r²SCAN gives a (331) slab of D03 Co3Fe a surface formation energy of 2.62 J/m². r²SCAN predicts that a (11-20) slab of BaGa4Nb4O24Sr7 (P3m1) has a surface formation energy of 1.16 J/m².